Calculated properties

DFT-r2SCAN gives Sr2AuGa3Al4 intermetallic in No. 115 a CIELAB lightness L* of 80, an a* value of 0.00, a b* of -2 and a CIE 1976 a,b chroma of 2.

DFT-r2SCAN gives Sc6As2PSe3 in No. 12 a CIELAB lightness L* of 60, an a* value of -1, a b* of -6 and a CIE 1976 a,b chroma of 6.

DFT-r2SCAN predicts that MgPdSn2 in Cmcm has a CIELAB lightness L* of 83, an a* value of 0.00, a b* of -1 and a CIE 1976 a,b chroma of 1.

DFT-r2SCAN gives Au5ZnBi intermetallic in No. 123 a CIELAB lightness L* of 88, an a* value of 1, a b* of 4 and a CIE 1976 a,b chroma of 5.